Simulation summary

r2SCAN meta-GGA gives an O atom (bonded to 3 In; 2.90 Å from the defect) at an O vacancy holding one H (charge +1; as H on metal; the missing O was bonded to 4 In; nearest metals In at 2.0 Å, In at 2.4 Å, In at 2.5 Å, In at 2.7 Å and Zn at 3.1 Å) in amorphous In-Zn oxide (In:Zn = 5:1) (remark: not checked against measurements; a learned potential made the glass; without the cell's charged background, about 0.2 eV higher per unit of positive charge; with the core hole its sign may differ) an initial-state O 1s binding energy relative to the average for oxygen in the defect-free film of 0.11 eV and an O 1s BE shift (initial state only, same atom, defective minus pristine) of 0.27 eV.
PBE0-D3(BJ) on r²SCAN+rVV10 geometries gives the reaction Si-O + H2S → Si-SH + H-O of one molecule with one Si-O bond in Si$_{30}$C$_{10}$O$_{55}$H$_{30}$ supercell representing OSG (SiCOH) with 1 terminal methyl per 3 Si (lowest found in a search over such bonds) (remark: the same calculation in r2SCAN+rVV10 missed its lab check on reaction energies; the glass is a bond-switching model) a ΔE$_{rxn}$ (vs. free molecule + empty glass, negative = favourable) of -0.14 eV.
r²SCAN+rVV10 predicts that the band of the Hf-O stretch of O bonded to Hf and Mo (mixed with the Mo-O stretch of OH bonded to Hf and Mo; Hf-O stretch of OH bonded to Hf and Mo; the higher in wavenumber of 2 such; one mode per cell) at the reacting site after the step O-H* + MoO2Cl2 → O-MoO2Cl* + HCl on a-HfO$_{2}$ (6.7 OH/nm²) (1.2 nm² cell) (remark: not checked against measurements; one small patch, and a learned potential made the glass; the product may have lower forms) has an absolute IR intensity A per cell (E-field perpendicular to the surface) of 1.8 km/mol.
r2SCAN meta-GGA predicts that a Zn atom (neighbours O at 1.83, 1.93 and 2.02 Å; nearest metal In at 3.19 Å; 2.32 Å from the defect) at an O vacancy (charge +2; the missing O was bonded to 2 In and 2 Zn; nearest metals Zn at 2.3 Å, In at 2.3 Å, In at 2.3 Å, Zn at 2.8 Å and Zn at 3.2 Å) in amorphous In-Ga-Zn-O (In:Ga:Zn = 1:1:2) (remark: not checked against measurements; a learned potential made the glass; without the cell's charged background, about 0.2 eV higher per unit of positive charge; with the core hole its sign may differ) has an initial-state Zn 1s binding energy relative to the average for zinc in the defect-free film of 1.18 eV and a Zn 1s BE shift (initial state only, same atom, defective minus pristine) of 1.34 eV.
PBEsol on HSE06 geometries gives a tungsten–vacancy defect pair (WIn–VGa) in InGaZnO$_{4}$ in P2/m (Ga and Zn ordered in rows, charge -1, spin 1/2, on the In site with 6 O at a mean 2.19 Å, about C1 symmetry, nucleus: Ga with 5 O at 1.79 to 2.14 Å, 3.62 Å from the atom with the most spin) (remark: sensitive to the k-mesh; the isotropic part lacks core polarization) an isotropic hf interaction constant a of ⁶⁹Ga of 25.3 MHz and an axial hyperfine coupling constant b of ⁶⁹Ga (with A∥ = a + 2b) of 1.63 MHz.
rev-vdW-DF2 gives the elementary step SiF$_{2}$N(CH$_{3}$)$_{2}$* → N(CH$_{3}$)$_{2}$* + SiF$_{2}$* over silicon-terminated ZrSi$_{2}$(021) indexed with c < a < b (remark: not checked against measurements) a reaction energy for separately adsorbed reactants and products of -0.44 eV.
r²SCAN+rVV10 predicts that the ligand transfer F* + SnCl4 → Cl* + SnFCl3, which hands Cl to a top Si atom (originally bonded to 3 O and 1 F) on amorphous-phase SiO$_{2}$, θ(F) = 4.1 nm⁻² (1.45 nm² cell) (remark: one patch of a glass that a learned potential made; the surface is metastable, as it has a lower form) has a Cl-Si separation at the saddle point (bond formed in the reaction) of 2.21 Å, a Sn-F separation at the saddle point (bond formed in the reaction) of 2.11 Å, a tin-chlorine distance in the transition-state geometry, for the bond that breaks of 2.56 Å, a fluorine-silicon distance in the transition-state geometry, for the bond that breaks of 1.91 Å and a lower-bound estimate of the imaginary harmonic frequency at the transition state of 13 cm-1.
DFT (PBEsol) gives a single Y atom adsorbed on Rh(111) (remark: the same calculation in r2SCAN+rVV10 missed its lab check on barriers) a lowest hopping diffusion barrier of 0.183 eV.
r2SCAN meta-GGA gives an O atom (bonded to 2 In and 2 Zn; 2.91 Å from the defect) at an O vacancy holding one H (charge -1; as H on metal; the missing O was bonded to 1 In, 1 Ga and 2 Zn; nearest metals Ga at 1.5 Å, Zn at 1.9 Å, In at 2.0 Å, Zn at 2.7 Å and Zn at 2.8 Å) in amorphous In-Ga-Zn-O (In:Ga:Zn = 5:1:6) (remark: such values missed their lab check; a learned potential made the glass; it may ionize in a larger cell; metals trap two of the electrons, and in HSE06 such forms are almost never as stable as charge +1) a ¹⁷O quadrupolar coupling constant C_Q of 1.33 MHz and an asymmetry parameter of the nuclear quadrupole interaction of 0.53.
r²SCAN with semicore states gives an O atom (bonded to 1 In and 2 Ga at 1.80 to 2.14 Å) in amorphous InGaO_x (In/Ga = 1/2) (defect-free, quenched sample 7) (remark: such values missed their lab check; a learned potential made the glass) a ¹⁷O quadrupolar coupling constant C_Q of 4.35 MHz.
HSE06+D3(BJ) gives the sulfur vacancy with an added nitrogen atom near the interface of amorphous Al$_{2}$O$_{3}$ deposited on monolayer MoS$_{2}$ (1.5 Å into the monolayer MoS2 from interface 1) (remark: one site in one model) a total spin magnetic moment (q = -1) of 0.00 μB, a shortest interatomic distance from the N atom to a bonded neighbour, Mo, charge state -1 of 1.994 Å and an intrinsic atomic orbital (IAO) partial charge of N in charge state -1 of -0.70 e.
optB88-vdW//rev-vdW-DF2 predicts that the CF$_{2}$ adsorbate on Ir(100) (remark: the same calculation in rev-vdW-DF2 missed its lab check) has a formation energy E$_{f}$ with respect to gaseous HF, CH$_{4}$ and H$_{2}$ of 1.50 eV.
r²SCAN+rVV10 predicts that the band of the Ge-H stretch of GeH bonded to Ge and two Si (one mode per cell) at the reacting site after the step BH3(g) → BH2* + H* (at two bonded surface atoms (bare Ge and bare Ge)) on otherwise H-terminated Si(110) (1.3 nm² cell) (remark: not checked against measurements; the product may have lower forms) has an absolute IR intensity A per cell (E-field perpendicular to the surface) of 10 km/mol.
r2SCAN meta-GGA predicts that O trapped at a vacancy of Nb in NbC in Fm$\bar{3}$m (remark: not checked against measurements) has a base-10 logarithm of the number of vacancies per host atom needed to bind half of the oxygen atoms at 100 °C of -50.2, a base-10 logarithm of the number of vacancies per host atom needed to bind half of the oxygen atoms at 400 °C of -27.9 and a base-10 logarithm of the number of vacancies per host atom needed to bind half of the oxygen atoms at 800 °C of -17.5.
r2SCAN meta-GGA predicts that an In atom (bonded to 6 O; 3.85 Å from the defect) at an O vacancy with one H 3.6 Å away (charge -1; as H on metal; the missing O was bonded to 3 In and 1 Ga; the metals nearest to the vacant site are Zn at 1.5 Å, Ga at 1.6 Å, In at 2.5 Å, Zn at 2.8 Å and Zn at 3.5 Å) in amorphous In-Ga-Zn-O (In:Ga:Zn = 3:1:2) (remark: not checked against measurements; a learned potential made the glass; it may ionize in a larger cell; metals trap two of the electrons, and in HSE06 such forms are almost never as stable as charge +1; without the cell's charged background, about 0.2 eV higher per unit of positive charge; with the core hole its sign may differ) has an initial-state In 1s binding energy relative to the average for indium in the defect-free film of -0.41 eV and an In 1s BE shift (initial state only, same atom, defective minus pristine) of -0.12 eV.
r²SCAN+rVV10//rev-vdW-DF2 predicts that SiH$_{4}$ on Ru/Si-terminated RuSi(110) (CsCl type) with 7.2 Cl/nm² precoverage (0.97 nm² cell) (remark: the same calculation in rev-vdW-DF2 missed its lab check on clean surfaces; the surface itself rearranges; the layer rearranges into a higher form than its reference, and a lower one may exist; an adsorbed state may be short-lived; it may split as it lands) has a ΔΔE_ads vs. clean surface (positive = weaker binding) of 0.84 eV.
r²SCAN+rVV10//rev-vdW-DF2 gives the SiHCl$_{3}$* → SiHCl$_{2}$* + Cl* step on IrSi(011) with Si termination, axes b < a < c, and 5.1 F per nm² preadsorbed (1.57 nm² cell) (remark: the same calculation in rev-vdW-DF2 missed its lab check on clean surfaces' barriers; the saddle has no imaginary mode on a rigid slab; the clean surface's value is doubtful; the saddle is mainly another motion than the bond's breaking; it binds differently on the clean surface) a transition-state energy relative to that on the clean surface, both referenced to the gas phase of 0.88 eV.
r²SCAN on HSE06 geometries predicts that a calcium–indium defect pair (CaGa–InGa) in beta-Ga$_{2}$O$_{3}$ in C2/m (charge +1, spin 1, on the Ga site with 6 O at a mean 2.00 Å and the Ga site with 6 O at a mean 2.00 Å, about C1 symmetry, nucleus: Ga with 6 O at 1.92 to 2.08 Å, 2.08 Å from the atom with the most spin) (remark: the isotropic part lacks core polarization; in a test radical the isotropic part was over 25% off the all-electron value) has an isotropic hf interaction constant a of ⁶⁹Ga of -21.2 MHz and an axial hyperfine coupling constant b of ⁶⁹Ga (with A∥ = a + 2b) of -0.25 MHz.
r2SCAN meta-GGA gives interstitial H at the Σ5 (210)[001] symmetric tilt grain boundary in fcc Cu (one H atom per 0.14 nm² of boundary, pulled along its normal at 0 K with the lateral lattice held, 30-site bicrystal 3.6 Å across at its narrowest with boundaries 12 Å apart, strain counted from the clean bicrystal's length) a distance between the Cu-H neighbours that the load stretches most (at 0% strain) of 2.03 Å and a r$_{void}$ (largest void, to the closest nucleus) at 0% applied strain of 2.0 Å.
r²SCAN+rVV10//rev-vdW-DF2 gives SiH$_{3}$N(CH$_{3}$)$_{2}$* → SiH$_{2}$N(CH$_{3}$)$_{2}$* + H* on Cl-precovered, Si-terminated tetragonal WSi$_{2}$(112) (8.0 Cl/nm²) (1.24 nm² cell) (remark: the same calculation in rev-vdW-DF2 missed its lab check on clean surfaces' barriers; the layer has a lower arrangement that the search missed; the surface itself rearranges; may include a further rebuilding of the surface) an E$_{TS}$ relative to the gas-phase reactant of 1.16 eV.
HSE06 hybrid DFT gives a beryllium–carbon defect pair (BeB–CN) in h-BN in P6$_{3}$/mmc (at the measured lattice, charge +1, spin 1/2, about Cs symmetry, nucleus: Be with 3 N at 1.67 to 1.88 Å and 1 C at 1.75 Å, part of the defect, 1.67 Å from the atom with the most spin) an integrated p spin density inside the atomic PAW sphere of 0.017 electrons.
r2SCAN meta-GGA gives an O atom (bonded to 2 In and 3 Zn; 3.29 Å from the defect) at interstitial H (charge -1; as H on metal; nearest metals In at 1.9 Å, In at 2.0 Å, Zn at 2.8 Å, In at 2.9 Å and Zn at 3.1 Å) in amorphous InZnO_x (In/Zn = 1/2) (remark: such values missed their lab check; a learned potential made the glass; usually not the lowest form at this charge) a ¹⁷O quadrupolar coupling constant C_Q of -2.87 MHz and an asymmetry parameter of the nuclear quadrupole interaction of 0.82.
HSE06 hybrid DFT gives N_O-F complex near the a-Al$_{2}$O$_{3}$/a-InGaZnO$_{4}$ interface (6.5 Å into the amorphous InGaZnO4 from interface 1) (remark: one site in one model; includes a wider rearrangement of the stack; an unsure charge correction; its depth differs with its charge; not checked against measurements) a detachment energy of fluorine as a free atom, with the charge state staying at +6 of 4.91 eV, a binding energy of F relative to a free F atom (positive if bound), Fermi level at the VBM of amorphous InGaZnO$_{4}$ of 2.61 eV and a F binding energy with E$_{F}$ at midgap of a-InGaZnO$_{4}$ (free-atom reference, positive = bound) of 3.92 eV.
TASK predicts that an S-vacancy–F complex near the interface of h-BN on a single MoS$_{2}$ layer (1.5 Å into the monolayer MoS2 from interface 1) (remark: one site in one model; shallow levels aren't counted; includes a wider rearrangement of the stack) has a stable charge state with the Fermi level at the VBM of monolayer MoS$_{2}$ of 1 e and a net charge of the most stable defect state when the Fermi level is aligned with the CBM of the MoS$_{2}$ monolayer of 0.00 e.
r2SCAN meta-GGA predicts that Ge on Al's site next to S on N's site in wurtzite AlN in P63mc (in its lowest form at each charge) (remark: not checked against measurements) has a lowest principal elastic dipole moment at charge -1 and E$_{F}$ = E$_{v}$ (positive sign: defect expands the lattice) of 26.9 eV, an elastic dipole tensor, middle principal component, q = -1, E$_{F}$ at VBM, positive if the defect expands the lattice of 27.8 eV and an elastic dipole tensor, max. principal value (q = -1, E$_{F}$ at VBM, > 0 for expansion) of 32.2 eV.
HSE06 on r²SCAN+rVV10 geometries predicts that HfO$_{2}$, polar orthorhombic Pca21 structure, O sublattice 1.56% vacant with no charge compensation (clamped to the polar phase's (001) plane at 0% biaxial strain, in its own lowest orientation, Hf32O63 cell) (remark: not checked against measurements) has a calculated electronic band gap (counting any defect levels) of 2.75 eV.
harmonic transition-state theory on RPBE//rev-vdW-DF2 gives the reaction CH3CH(CH3)CH3* → CH3CH(CH2)CH3* + H* on Al-terminated γ-TiAl(110) precovered with 4.4 Al(CH3) per nm² (1.37 nm² cell) a log10 of the reverse rate coefficient in s⁻¹ per surface site at 300 °C, for unit coverages of the reacting species of 5.3 and a base-10 logarithm of the reaction probability per incident gas molecule at 300 °C, if not blocked by the layer of -25.8.
HSE06 hybrid DFT predicts that Sc on Ga's site next to Zn on Ga's site in wurtzite GaN in P63mc (charge 0, spin 1/2, about Cs symmetry, nucleus: Ga with 4 N at 1.94 to 1.95 Å, 4.43 Å from the atom with the most spin, mean of 2 alike) (remark: the sign means little, as η is near 1) has a C$_{Q}$(⁶⁹Ga) of -2.61 MHz and a nuclear quadrupole coupling asymmetry η of 0.91.
r²SCAN ΔSCF on r²SCAN+rVV10 geometries predicts that an O atom (in C6H17HfN2O; bonded to H and Hf, and to Zr of the surface) of the adsorbed product of the step O-Hf(NEtMe)3* + H2O → O-Hf(NEtMe)2(OH)* + HNEtMe (earlier: Hf(NEtMe)4 binds at O-H and loses NEtMe as HNEtMe) on surface-hydroxylated m-ZrO$_{2}$($\bar{1}$11) (4.5 OH_br/nm²) (coverage 0.75 per nm²) (remark: its lab check passed, but had no case like this; the product may have lower forms) has an O 1s core ionization energy (relative to the vacuum level of the surface with no adsorbate, calibrated using one experimental peak) of 536.78 eV, a XPS chemical shift of O 1s from the substrate component of 2.12 eV, an initial-state component of the O 1s binding energy shift with respect to the substrate line of 0.96 eV and a core-hole screening contribution to the O 1s BE shift relative to the substrate signal of 1.16 eV.
r²SCAN+rVV10 gives the reaction 1/2 Br2(g) → Br(surface) on Ag(111) slab, initially bare, with Br surface coverage of 13.9 atoms per square nanometre (0.86 nm² cell) (remark: this method missed its lab check; a rebuilt layer, which a real surface needn't reach) a mean energy of reaction for building up this coverage from zero of -1.34 eV and a mean reaction energy between 10.4 nm⁻² and this coverage of -1.05 eV.
HSE06 hybrid DFT gives substitutional technetium on the tin site (TcSn) in rutile SnO$_{2}$ in P4$_{2}$/mnm (charge 0, spin 3/2, about D2h symmetry, nucleus: Tc with 6 O at 2.02 to 2.03 Å, part of the defect and with the most spin) an atomic spin population (Voronoi partitioning) of 2.450 electrons, an integrated s spin density inside the atomic PAW sphere of 0.011 electrons, an integrated p spin density inside the atomic PAW sphere of 0.007 electrons, a d-projected spin magnetization within the atom's PAW sphere of 2.326 electrons and a f component of the site's PAW-sphere spin magnetisation of 0.002 electrons.
r²SCAN+rVV10 gives perovskite CaTiO3 with 4 Na for Ca and 4 Ta for Ti in 8 formula units (one quasi-random cell, stress-free, space group P1, pseudocubic axes a ≤ b ≤ c) (remark: not checked against measurements; the perovskite cell's tilts and polarity may come from its cation order; the cell is polar, so this may be a frozen ferroelectric's response; includes local shifts around the defects) an ionic polarisation using formal charges of 8.3 μC/cm2.